DFT results

[Ga(CH2N5)(CH3N5)(OH)2(H2O)](aq), trigonal bipyramidal, singlet, ligand bound by 2 ring N, protonated at ring N; ligand, in any protonation state: 5-aminotetrazolate; B3LYP-D4/C-PCM with 12 explicit outer waters; mean bond length from Ga to the ligand's ring N: 2.034 Å; mean bond length from Ga to hydroxide: 1.863 Å; mean bond length from Ga to water: 2.140 Å; number of hydrogen bonds donated to the outer waters: 4; number of hydrogen bonds accepted from the outer waters: 7